[DFT (PBEsol)] GaS₄V (Cmmm, no. 65): enthalpy of formation = -0.5 eV/atom